Simulation summary

| Crystal | Space group | Case | Method | Remark | Specific surface energy [J m-2] |
|---|---|---|---|---|---|
| Pu2Pt2In | P4/mbm | (100) surface, 11.3 Å film | optB86b-vdW | not the ground state; doubtful: it includes the strain energy of another functional's geometry | 1.6 |
| YbAuIn2 | Cmcm | (001) surface, 15.0 Å film | DFT-r2SCAN | doubtful: it includes the strain energy of another functional's geometry | 1.0 |
| LaCoC2 | Cc | (010) surface, 5.4 Å film | MACE-MPA-0 (machine-learned potential) | - | 1.3 |
| Rh2Co4Pt | R3m | (11-20) surface, 6.5 Å film | DFT-PBEsol | - | 2.5 |
| Ti2MnFe | Fm-3m | (110) surface, 4.1 Å film | DFT-r2SCAN | doubtful | 2.0 |
| CrPd3Au | C2/c | (001) surface, 6.8 Å film | DFT-r2SCAN | not the ground state; doubtful: it includes the strain energy of another functional's geometry | 1.3 |
| CoGe2 | C2/m | (100) surface, 3.6 Å film | PET-OMat-S (machine-learned potential) | - | 1.0 |
| NbNi2Al5 | I4/mmm | (100) surface, 3.9 Å film | MACE-MPA-0 (machine-learned potential) | - | 1.8 |
| Mg2Ir3Sb | P-3m1 | (10-10) surface, 7.7 Å film | HISS | doubtful: it includes the strain energy of another functional's geometry | 1.9 |
| Pb2STe | C2/m | (001) surface, 7.2 Å film | DFT (LDA) | doubtful: it includes the strain energy of another functional's geometry | 0.5 |
| LuFe4Ge2 | P42/mnm | (100) surface, 10.5 Å film | WC | doubtful: it includes the strain energy of another functional's geometry | 2.2 |
| FePTe | P21/c | (001) surface, 13.7 Å film | DFT-r2SCAN | - | 1.1 |